Calculated properties

GGA-PBE predicts that O12Sc4TiZr2 in R-3, No. 148 has a density of 4.480 g/cm³, a mean distance to the nearest neighbour of 2.058 Å, a lattice constant a of 5.356 Å, a lattice constant c of 26.95 Å, a mean distance from Ti to its 6 nearest neighbours of 2.002 Å and a mean distance from Zr to its 6 nearest neighbours of 2.114 Å.

PET-OMat-S (machine-learned potential) predicts that the (010) Hg2Mg2Te5Zn surface in Cm, No. 8 (thickness t = 6.8 Å) has a surface energy of 0.2 J/m2.

PBEsol+D3 predicts that the (11-20) AlGaNP surface in P3m1, No. 156 (thickness t = 7.0 Å) has an electron affinity of 4.3 eV.

GGA-PBEsol gives AlGa2N5Y2 in Cm, No. 8 a volume of 12 Å³/atom.

WC predicts that the (010) IrO4W surface in Cmmm, No. 65 (thickness t = 10.1 Å) has a density of states within about 0.2 eV of the Fermi level of 0.413 states/eV per atom.

r2SCAN meta-GGA predicts that substitutional Hg on the In site (site 2 of 5) in As3In5Sb2 in Cm, No. 8 (doped with 6.67% mercury) has a calculated gap between filled and empty levels of 0.000 eV.

PBEsol+D3(BJ) predicts that CdZn2S2Se in I-4m2 has a calculated smallest direct gap of 1.192 eV.

r2SCAN meta-GGA gives a film, in (11-20) orientation, of GeTe (~13 Å thick, outermost Ge replaced by Pb) a calculated smallest direct gap of 0.678 eV.